Crystal & Space group & Case & Functional & Remark & Result \\
\hline
cobalt & P6$_{3}$/mmc & stretched along [2-1-10], otherwise unconstrained & PBEsol & - & lateral strain normal to both the tensile axis and [0001] at 8.8% elongation -3.9 %; lateral strain normal to both the tensile axis and [0001] at 10% elongation -4.6 % \\
molybdenum disulfide & P6$_{3}$/mmc & 2H, uniaxial tensile stress along [0001] & r²SCAN+rVV10 & - & lateral strain normal to both the tensile axis and [2-1-10] at 1% elongation 0.0 %; lateral strain normal to both the tensile axis and [2-1-10] at 2.5% elongation -0.1 %; lateral strain normal to both the tensile axis and [2-1-10] at 5% elongation -0.1 %; lateral strain normal to both the tensile axis and [2-1-10] at 7.5% elongation -0.1 %; lateral strain normal to both the tensile axis and [2-1-10] at 8.8% elongation -0.1 %; lateral strain normal to both the tensile axis and [2-1-10] at 10% elongation -0.1 % \\
ruthenium dioxide & P4$_{2}$/mnm & rutile-type, pulled along [100] with all other stress components at zero & r2SCAN & run without spin, though a magnetic state lies lower at the highest stress & transverse strain along [010] at 1% tensile strain -0.8 %; transverse strain along [010] at 2.5% tensile strain -2.0 %; transverse strain along [010] at 5% tensile strain -4.1 %; transverse strain along [010] at 7.5% tensile strain -6.0 %; transverse strain along [010] at 10% tensile strain -7.8 %; transverse strain along [010] at 12.5% tensile strain -9.5 % \\
aluminum antimonide & F-43m & stretched along [110], otherwise unconstrained & r2SCAN & - & lateral strain normal to both the tensile axis and [001] at 30% elongation -0.5 % \\
aluminum nitride & P6$_{3}$mc & ordered alloy formed by replacing 1 out of every 8 Al atoms with Be, WZ structure, P3m1 Al$_{7}$BeN$_{8}$ cell, charge state q = 0, tension ∥ [0001], other σ$_{ij}$ = 0 & r2SCAN & the cell distorts with no load, and only one orientation of that was followed & transverse strain along [2-1-10] at 1% tensile strain -0.2 %; transverse strain along [2-1-10] at 2.5% tensile strain -0.4 %; transverse strain along [2-1-10] at 5% tensile strain -0.7 %; transverse strain along [2-1-10] at 7.5% tensile strain -1.0 %; transverse strain along [2-1-10] at 10% tensile strain -1.2 %; transverse strain along [2-1-10] at 12.5% tensile strain -1.3 % \\
cadmium telluride & F-43m & compressive loading in the [100] direction, uniaxial stress state & r2SCAN & - & lateral strain normal to both the load axis and [010] at 12% axial compression 5.1 %; lateral strain normal to both the load axis and [010] at 14% axial compression 6.0 %; lateral strain normal to both the load axis and [010] at 16% axial compression 6.9 %; lateral strain normal to both the load axis and [010] at 18% axial compression 7.8 %; lateral strain normal to both the load axis and [010] at 20% axial compression 8.6 %; lateral strain normal to both the load axis and [010] at 22% axial compression 9.5 % \\
tungsten & Im-3m & ordered alloy formed by replacing 1 out of every 16 W atoms with Pt, uncharged W$_{15}$Pt ordered cell, symmetry Pm-3m, pulled along [100] under uniaxial stress & r2SCAN & - & lateral strain normal to both the tensile axis and [010] at 15% elongation -5.0 %; lateral strain normal to both the tensile axis and [010] at 16.2% elongation -5.5 %; lateral strain normal to both the tensile axis and [010] at 17.5% elongation -6.1 % \\
calcium oxide & Fm-3m & stretched along [100], otherwise unconstrained & r2SCAN & past the first instability in r2SCAN & lateral strain normal to both the tensile axis and [010] at 10% elongation -1.6 %; lateral strain normal to both the tensile axis and [010] at 12.5% elongation -2.0 %; lateral strain normal to both the tensile axis and [010] at 15% elongation -2.2 %; lateral strain normal to both the tensile axis and [010] at 17.5% elongation -2.5 %; lateral strain normal to both the tensile axis and [010] at 20% elongation -2.7 %; lateral strain normal to both the tensile axis and [010] at 22.5% elongation -2.9 % \\